AuCs2Br (Fm-3m) / vdW-DF3-opt2 / elastic tensor component C44: 10.26 GPa / Poisson's ratio from the Hill-averaged bulk and shear moduli: 0.235 / longitudinal wave velocity of the polycrystalline aggregate: 2.215 km/s / polycrystalline shear wave velocity: 1.304 km/s / Debye temperature from elastic constants: 127.7 K
Si7Sn (I-42m) / PET-OMAD-S (machine-learned potential) / elastic tensor component C44: 53.43 GPa / Poisson's ratio from the Hill-averaged bulk and shear moduli: 0.273 / Vickers hardness HV from an empirical formula: 6.402 GPa / longitudinal wave velocity of the polycrystalline aggregate: 6.684 km/s / polycrystalline shear wave velocity: 3.732 km/s / Debye temperature from elastic constants: 444.9 K
LaAgIn3 (I4mm) / MACE-MPA-0 (machine-learned potential) / elastic tensor component C44: 22.93 GPa / Poisson's ratio from the Hill-averaged bulk and shear moduli: 0.350 / longitudinal wave velocity of the polycrystalline aggregate: 3.438 km/s / polycrystalline shear wave velocity: 1.651 km/s / Debye temperature from elastic constants: 186.4 K
Zn3RhSc2 (R-3m) / PET-OMat-S (machine-learned potential) / elastic tensor component C44: 57.42 GPa / Poisson's ratio from the Hill-averaged bulk and shear moduli: 0.310 / longitudinal wave velocity of the polycrystalline aggregate: 5.006 km/s / polycrystalline shear wave velocity: 2.625 km/s / Debye temperature from elastic constants: 342.2 K
Ca2Pd3Si (R-3m) / SevenNet-0 (machine-learned potential) / elastic tensor component C44: 22.44 GPa / Poisson's ratio from the Hill-averaged bulk and shear moduli: 0.364 / longitudinal wave velocity of the polycrystalline aggregate: 4.555 km/s / polycrystalline shear wave velocity: 2.104 km/s / Debye temperature from elastic constants: 266.4 K
Zn2FeY3 (P4/mmm) / r2SCAN / elastic tensor component C44: 10.49 GPa / largest local spin magnetic moment μ_spin: 2.812 Bohr magnetons
TlBr2I (P6_3/mmc) / PBEsol / elastic tensor component C44: -0.41 GPa
Zr2CSb (P6_3/mmc) / SevenNet-l3i5 (machine-learned potential) / elastic tensor component C44: 46.86 GPa / Poisson's ratio from the Hill-averaged bulk and shear moduli: 0.341 / longitudinal wave velocity of the polycrystalline aggregate: 5.301 km/s / polycrystalline shear wave velocity: 2.607 km/s / Debye temperature from elastic constants: 330.9 K
Cs2PbCl2Br2 (I4/mmm) / SevenNet-0 (machine-learned potential) / elastic tensor component C44: 0.80 GPa / Poisson's ratio from the Hill-averaged bulk and shear moduli: 0.387 / longitudinal wave velocity of the polycrystalline aggregate: 2.167 km/s / polycrystalline shear wave velocity: 0.929 km/s / Debye temperature from elastic constants: 89.31 K
CoBa3N2O (P4/mmm) / SevenNet-0 (machine-learned potential) / elastic tensor component C44: 13.82 GPa / Poisson's ratio from the Hill-averaged bulk and shear moduli: 0.330 / longitudinal wave velocity of the polycrystalline aggregate: 3.630 km/s / polycrystalline shear wave velocity: 1.828 km/s / Debye temperature from elastic constants: 217.7 K
MgMoN2 (P63/mmc), at 12 GPa / PET-OMAD-S (machine-learned potential) / elastic tensor component C44: 214.9 GPa / Poisson's ratio from the Hill-averaged bulk and shear moduli: 0.207 / longitudinal wave velocity of the polycrystalline aggregate: 9.482 km/s / polycrystalline shear wave velocity: 5.766 km/s / Debye temperature from elastic constants: 906.3 K
GaInAg2O4 (R-3m), SL with (m, n) = (1, 1) / PBEsol / elastic tensor component C44: 13.13 GPa / Poisson's ratio from the Hill-averaged bulk and shear moduli: 0.377